| crystal | symmetry | case | method | remark | result |
|---|---|---|---|---|---|
| Cd2Ru3O8 | No. 12 | - | hybrid DFT (HSE06) | - | magnetic moment per atom 0.31 μB per atom |
| Y2FeAu | No. 123 | +1.5% biaxial strain in the (001) plane | DFT (PBEsol) | doubtful | magnetocrystalline anisotropy energy (positive for an easy axis) -0.215 meV atom⁻¹; MAE per unit volume (positive for easy-axis anisotropy) -1.675 MJ/m³; strain energy per atom 2.278 meV atom⁻¹ |
| SrCdS2O8 | No. 148 | on the lattice of SrMgS2O8 | PBEsol+D3(BJ) | - | average electron effective mass 0.59 m0 |
| ordered Sn0.625Ge0.375O | No. 99 | P4mm order with 17% unlike pairs | MACE-MPA-0 (machine-learned potential) | doubtful: it includes the strain energy of another functional's geometry | formation energy from the elements -1.26 eV per atom |
| NaBaSrO6At | No. 216 | - | DD-PBE0 | - | calculated VBM–CBM gap 3.43 eV |
| VRuCoPt | Pmmm | - | DFT (r2SCAN) | - | near-Fermi-level density of states (DOS, window half-width ≈ 0.2 eV) 0.572 states/eV per atom; mean Fermi velocity ⟨vF⟩ 4.256 10⁵ m/s; isotropic shear modulus μ (Hill approximation) 175.3 GPa; Hill-averaged Young's modulus 436.9 GPa; Poisson's ratio (Hill) 0.246; longitudinal wave speed cL in a polycrystal 6.296 km s⁻¹ |
| RuI3 | No. 193 | - | DFT (LDA) | - | near-Fermi-level density of states (DOS, window half-width ≈ 0.2 eV) 0.962 states/eV per atom |
| Ga2Al2NP3 | No. 156 | -1.5% uniaxial strain along [0001] | B3PW91 | - | calculated VBM–CBM gap 1.45 eV |
| C6HF5O | No. 9 | -2% uniaxial strain along [100] | r2SCAN+D3(BJ) | - | first-shell O bond distance (max.) 0.975 Å; average Poisson strain 0.842 % |
| Pb2Sn2AsSb3 | No. 5 | on the lattice of Cd2Sn2AsSb3 | vdW-DF2 | - | near-Fermi-level density of states (DOS, window half-width ≈ 0.2 eV) 0.278 states/eV per atom |
| Y2RuCo3 | No. 166 | - | MS2 | doubtful | formation energy from the elements -0.24 eV per atom |
| Ba2MgZnN | P4/mmm | - | DFT (PBEsol) | - | cell volume per atom 26.5 A^3/atom |